1. LiGaGeSeS3 in P1: PBEsol conduction-band effective mass 0.87 m₀
2. tetragonal HfNi in P4/nmm: r2SCAN density of states N(E) averaged over approximately EF ± 0.2 eV 1.133 states/eV per atom, mean Fermi velocity ⟨vF⟩ 2.055 10⁵ m/s
3. tetragonal Sr8CoIrAu2 in I4/mmm: r2SCAN+SOC (remark: doubtful) maximum local spin moment 1.456 μB
4. Pd2AuZn6 in P-62m: PBEsol (remark: without LO-TO splitting) ω_max(Γ) 206 cm⁻¹
5. In3GaSe4 in R3m, +3% biaxial strain in the (0001) plane: r2SCAN+D3(BJ)-ATM computed lowest direct bandgap 0.256 eV
6. Au3SF2 in Immm: r2SCAN+D3(BJ) formation enthalpy -0.43 eV/atom
7. white tin (Sn): r2SCAN+rVV10 density of states N(E) averaged over approximately EF ± 0.2 eV 0.436 states/eV per atom, mean Fermi velocity ⟨vF⟩ 13.35 10⁵ m/s
8. rhombohedral SnGe4 in R3m, +1.6% uniaxial strain parallel to [0001]: r2SCAN cell volume per atom 25.5 A^3/atom
9. tetragonal K2Mg2PSb in P4mm: GW (G₀W₀@r2SCAN) computed lowest direct bandgap 2.288 eV
10. MgHgS2 in P3m1, +2.25% uniaxial strain along [1-100], other dimensions held: DD-RSH-CAM computed lowest direct bandgap 1.946 eV
11. ZnCd4Se5 in I-4: HSE06 computed band gap Eg 1.60 eV
12. tetragonal Zr4GeSi in I422: HSE12 computed band gap Eg 0.00 eV
13. trigonal Ca3Cu2 in P-3m1: r2SCAN density of states N(E) averaged over approximately EF ± 0.2 eV 0.894 states/eV per atom, isotropically averaged Drude plasma energy 3.892 eV, in-plane Drude plasma frequency 3.667 eV, Drude ħω_p (c-axis component) 4.305 eV, orientationally averaged ρλ figure of merit 14.53 10⁻¹⁶ Ω m², (ρλ)_ab 15.67 10⁻¹⁶ Ω m²
14. orthorhombic La4Pt2Si5Ge in Fmm2: r2SCAN density of states N(E) averaged over approximately EF ± 0.4 eV 0.463 states/eV per atom, highest zone-center phonon frequency of the computed cell 390.6 cm⁻¹, formation energy referenced to the Pmm2 phases of La2PtGe3 and La2PtSi3 -5.746 meV per atom
15. rhombohedral CdMg2S2Se in R3m: HSE06 computed lowest direct bandgap 2.573 eV, directional harmonic mean hole mass ⟨1/mh*⟩⁻¹ 0.477 m₀
16. monoclinic Hf2Pt2Se7Te in Pm: LDA computed band gap Eg 0.00 eV
17. Mg2Si2Bi3Sb in C2: PBEsol bulk modulus B0 39 GPa
18. trigonal GeSi2 in P-3m1: GW (G₀W₀@HSE06) computed band gap Eg 1.27 eV
19. orthorhombic Sc2Zr2Si3GeAs4 in Fmm2: HSE12s computed band gap Eg 0.00 eV
20. tetragonal CdZrZn in P4/nmm: r2SCAN (remark: doubtful: two programs disagree under PBEsol) length of lattice vector c 12.08 Å
21. tetragonal AgLiAl2Se4 in I-4: SOGGA formation enthalpy -0.75 eV/atom
22. Sb4O4TeS in Cmmm: r2SCAN+rVV10 cell volume per atom 17.2 A^3/atom
23. SrHfSi2O7 in Cmcm: SevenNet-l3i5+D3(BJ) (machine-learned potential) formation enthalpy -3.11 eV/atom
24. rhombohedral ZnHOF in R3m, space group Cm before optimization: r2SCAN crystal density 4.166 g/cm3, mean NN distance 1.415 Å, unit-cell parameter a 3.147 Å, length of lattice vector c 14.13 Å, d_min(Zn–any atom) 2.010 Å